[GGA-PBE] Al4PAsSb2 [R3m]: electron effective mass = 0.15 m₀
[PBEsol+D3] Al3GaPBi2Sb [Cm]: electron effective mass = 0.03 m₀
[rVV10] MoSTe [Cm] (remark: doubtful): electron effective mass = 0.76 m₀
[GGA-PBE] rhombohedral CdSnS3 [R-3]: electron effective mass = 0.07 m₀
[MS2] tetragonal KLaZr2O6 [I-42m]: electron effective mass = 2.41 m₀
[LDA] rhombohedral CdCl2 [R-3m], freestanding sheet, 1 ML: electron effective mass = 0.45 m₀
[r²SCAN] Cs2CdHgF6 [Fm-3m]: electron effective mass = 0.43 m₀
[mBJ] orthorhombic ZrSnHf4O12 [I222]: electron effective mass = 2.80 m₀
[PBE+D3(BJ)] beta-ZrNCl: electron effective mass = 0.85 m₀
[GGA-PBEsol] monoclinic YAlSc4In2N8 [C2/m]: electron effective mass = 0.38 m₀
[r²SCAN] Bi2Sb2SeSTe4 [Cm]: electron effective mass = 0.14 m₀
[GGA-PBEsol] rhombohedral Na2VBiO6 [R3]: electron effective mass = 0.55 m₀
[GGA-PBE] trigonal MoW2O9 [P-3m1] (remark: doubtful): electron effective mass = 0.22 m₀
[PBE+D3(BJ)] 3R-MoS2 [R3m], sheet, 3 layers (remark: doubtful): electron effective mass = 0.75 m₀
[LDA] monoclinic ordered ZnGe0.5Si0.5N2 [Pc]: electron effective mass = 0.25 m₀
[rVV10] triclinic PdPtTe4O10 [P-1], freestanding sheet, 2-layer slab: electron effective mass = 1.01 m₀
[GGA-PBEsol] Li2GeSe2S [Cc]: electron effective mass = 0.39 m₀
[PBE+D3(BJ)] hexagonal InS [P63/mmc], freestanding sheet, 3-layer slab: electron effective mass = 0.21 m₀
[rev-vdW-DF2] tetragonal PtZnO2 [P4/nmm] (remark: doubtful): electron effective mass = 0.20 m₀
[PBE+D3(BJ)] rhombohedral WSSe [R3m]: electron effective mass = 0.52 m₀
[r²SCAN] monoclinic YInO3 [Pm]: electron effective mass = 0.35 m₀
[GGA-PBE] orthorhombic ScInAlN3 [Imm2] (remark: doubtful): electron effective mass = 0.23 m₀
[PBE+D3(BJ)] In6Ga6P9SbAs2 [Pm]: electron effective mass = 0.06 m₀
[GGA-PBEsol] rhombohedral Cd2TiSnO6 [R3]: electron effective mass = 0.32 m₀